First-principles data

At the r²SCAN level, Zn2SnO4 (P4122) with 12.5% of the Sn sites occupied by Hf (1.5×10²¹ cm⁻³) (without spin-orbit coupling, periodic arrangement of neutral dopant atoms, undoped bulk r2SCAN cell dimensions) (remark: not checked against measurements) shows a host-band free-carrier count per dopant of 0.00. According to HSE06 on r²SCAN geometries, heavily doped Ge (Fd-3m) with Ti substituting for 0.781% of the host atoms (3.4×10²⁰ cm⁻³) (neutral dopants on a regular lattice, r2SCAN cell of the dopant-free crystal, SOC off, L valley used for the CBM) (remark: not checked against measurements) has a host-band free-carrier count per dopant of 0.00. At the LAK on r²SCAN geometries level, Zn2SnO4 (P4122) with Zr on 12.5% of the Sn sites (1.5×10²¹ cm⁻³) (periodic array of neutral dopants, at the undoped r2SCAN lattice, no spin-orbit coupling) (remark: not checked against measurements) shows a host-band free-carrier count per dopant of 0.00. According to TASK on r²SCAN geometries, R3m-phase InGaZnO4 doped on the Zn site at Ge/(Ge + Zn) = 25 at.% (3.1×10²¹ Ge atoms/cm³) (periodically doped crystal, Ga and Zn segregated by layer, neutral dopants in a Cs configuration, cell held at the pristine r2SCAN size and shape, no spin-orbit interaction) (remark: not checked against measurements; the host is distorted throughout the cell; one dopant per cell can't show mixed charge states) has a host-band free-carrier count per dopant of 0.00. At the r²SCAN level, P63mc ZnO containing 1.2×10²¹ cm⁻³ of Pb_Zn substitutional defects (2.78% of Zn sites) (without spin-orbit coupling, periodic arrangement of neutral dopant atoms, undoped bulk r2SCAN cell dimensions) (remark: not checked against measurements; one dopant per cell can't show mixed charge states) shows a host-band free-carrier count per dopant of 0.00. At the TASK on r²SCAN geometries level, GaAs (space group F-43m) doped with 6.9×10²⁰ cm⁻³ B occupying 3.12% of the Ga sublattice (without spin-orbit coupling, periodic arrangement of neutral dopant atoms, undoped bulk r2SCAN cell dimensions) (remark: not checked against measurements) shows a host-band free-carrier count per dopant of 0.00. According to HSE06 on r²SCAN geometries, Pb-doped β-Ga2O3 (C2/m, 4.17% of Ga sites substituted, 1.6×10²¹ cm⁻³) (periodic supercell, dopant charge state q = 0, site next to 6 O, undoped r2SCAN cell parameters, site point group m, SOC not included) (remark: not checked against measurements; another form is close in energy, and other methods may prefer it; one dopant per cell can't show mixed charge states) has a host-band free-carrier count per dopant of 0.00. According to r²SCAN, InP (space group F-43m) doped with 6.1×10²⁰ cm⁻³ Tl occupying 3.12% of the In sublattice (ordered neutral dopants, r2SCAN+rVV10 lattice parameters of the pristine host, spin-orbit coupling neglected) (remark: not checked against measurements) has a host-band free-carrier count per dopant of 0.00. According to r²SCAN, silicon-doped cubic SrTiO3 (space group Pm-3m), 12.5% Ti-site substitution, 2.1×10²¹ cm⁻³ (without spin-orbit coupling, periodic arrangement of neutral dopant atoms, undoped bulk r2SCAN cell dimensions) (remark: not checked against measurements) has a host-band free-carrier count per dopant of 0.00. At the LAK on r²SCAN geometries level, heavily Te-doped diamond (Fd-3m, doping concentration 1.4 × 10²¹ cm⁻³, 0.781% of C lattice sites) (regular array of uncharged dopant atoms, r2SCAN-optimized cell of the undoped host, site point group 3m, spin-orbit effects omitted) (remark: not checked against measurements; another form is close in energy, and other methods may prefer it; one dopant per cell can't show mixed charge states) shows a host-band free-carrier count per dopant of 0.00. According to TASK on r²SCAN geometries, AlN (P63mc) with Te on 1.39% of the N sites (6.7×10²⁰ cm⁻³) (periodic array of neutral dopants, at the undoped r2SCAN lattice, site symmetry m, no spin-orbit coupling) (remark: not checked against measurements; one dopant per cell can't show mixed charge states) has a host-band free-carrier count per dopant of 0.00. At the r²SCAN level, cubic BN (F-43m) with Ge on 1.56% of the N sites (1.3×10²¹ cm⁻³) (periodic array of neutral dopants, at the undoped r2SCAN lattice, site symmetry 3m, no spin-orbit coupling) (remark: not checked against measurements; another form is close in energy, and other methods may prefer it; one dopant per cell can't show mixed charge states) shows a host-band free-carrier count per dopant of 0.00. According to TASK on r²SCAN geometries, Fd-3m Si with [O_Si] = 1.5×10²¹ cm⁻³ (3.12% of lattice sites) (non-SOC calculation, ordered array of charge-neutral dopants, local symmetry C2v, undoped lattice constants from r2SCAN) (remark: not checked against measurements; the host is distorted throughout the cell; one dopant per cell can't show mixed charge states) has a host-band free-carrier count per dopant of 0.00. According to r²SCAN, Zn2SnO4 (P4122) with 12.5% of the Zn sites occupied by Zr (3.1×10²¹ cm⁻³) (r2SCAN cell dimensions of the dopant-free crystal, periodic neutral dopants on 4-coordinate sites with O ligands, local point group 1, spin-orbit effects excluded) (remark: not checked against measurements; the host is distorted throughout the cell; another form is close in energy, and other methods may prefer it; one dopant per cell can't show mixed charge states) has a host-band free-carrier count per dopant of 0.00. According to TASK on r²SCAN geometries, AlSb (space group F-43m) doped with 5.4×10²⁰ cm⁻³ O occupying 3.12% of the Sb sublattice (periodic neutral doping, host r2SCAN-rVV10 lattice, site symmetry 3m, without spin-orbit coupling) (remark: not checked against measurements; one dopant per cell can't show mixed charge states) has a host-band free-carrier count per dopant of 0.00. At the TASK on r²SCAN+rVV10 geometries level, 2H-WS2 (P63/mmc) substitutionally doped with selenium to 7.7×10²⁰ cm⁻³ (2.08% of the sulfur sites) (non-SOC calculation, bulk layered phase, ordered array of charge-neutral dopants, undoped lattice constants from r2SCAN+rVV10) (remark: not checked against measurements) shows a host-band free-carrier count per dopant of 0.00. According to LAK on r²SCAN geometries, GaAlAs2 (P-4m2) with O on 1.56% of the As sites (3.4×10²⁰ cm⁻³) (ordered alloy, periodic array of neutral dopants, at the undoped r2SCAN lattice, site symmetry mm2, no spin-orbit coupling) (remark: not checked against measurements; another form is close in energy, and other methods may prefer it; one dopant per cell can't show mixed charge states) has a host-band free-carrier count per dopant of 0.00. According to TASK on r²SCAN+rVV10 geometries, 2H-MoSe2 (space group P63/mmc) doped with 2.0×10²¹ cm⁻³ tellurium occupying 6.25% of the selenium sites (non-SOC calculation, bulk layered phase, ordered array of charge-neutral dopants, undoped lattice constants from r2SCAN+rVV10) (remark: not checked against measurements) has a host-band free-carrier count per dopant of 0.00. At the HSE06 on r²SCAN geometries level, heavily oxygen-doped AlAs (F-43m, 1.4×10²¹ dopant atoms/cm³ on 6.25% of the arsenic sites) (regular array of uncharged dopant atoms, r2SCAN-optimized cell of the undoped host, site point group 3m, spin-orbit effects omitted) (remark: not checked against measurements; one dopant per cell can't show mixed charge states) shows a host-band free-carrier count per dopant of 0.00. According to HSE06 on r²SCAN geometries, 4H-SiC (P63mc) with V on 2.78% of the C sites (1.3×10²¹ cm⁻³) (periodic array of neutral dopants, site beside 4 Si (hexagonal), at the undoped r2SCAN lattice, site symmetry m, no spin-orbit coupling) (remark: not checked against measurements; another form is close in energy, and other methods may prefer it; one dopant per cell can't show mixed charge states) has a host-band free-carrier count per dopant of 0.00. According to LAK on r²SCAN geometries, heavily Sn-doped diamond (Fd-3m, doping concentration 5.5 × 10²¹ cm⁻³, 3.12% of C lattice sites) (without spin-orbit coupling, periodic arrangement of neutral dopant atoms, undoped bulk r2SCAN cell dimensions) (remark: not checked against measurements) has a host-band free-carrier count per dopant of 0.00. At the HSE06 on r²SCAN geometries level, R3m-phase InGaZnO4 doped on the Ga site at Sb/(Sb + Ga) = 11.1 at.% (1.4×10²¹ Sb atoms/cm³) (periodically doped crystal, Ga and Zn segregated by layer, neutral dopants in a Cs configuration, cell held at the pristine r2SCAN size and shape, no spin-orbit interaction) (remark: not checked against measurements; another form is close in energy, and other methods may prefer it; one dopant per cell can't show mixed charge states) shows a host-band free-carrier count per dopant of 0.00. At the TASK on r²SCAN geometries level, R3m-phase InGaZnO4 doped on the Ga site at Y/(Y + Ga) = 11.1 at.% (1.4×10²¹ Y atoms/cm³) (crystal with separate Ga and Zn layers, neutral dopants in a periodic supercell, undoped r2SCAN lattice parameters, without SOC) (remark: not checked against measurements) shows a host-band free-carrier count per dopant of 0.00. According to LAK on r²SCAN geometries, InP (F-43m) with F on 3.12% of the P sites (6.1×10²⁰ cm⁻³) (periodic array of neutral dopants, at the undoped r2SCAN+rVV10 lattice, site symmetry mm2, no spin-orbit coupling) (remark: not checked against measurements; another form is close in energy, and other methods may prefer it; one dopant per cell can't show mixed charge states) has a host-band free-carrier count per dopant of 0.00.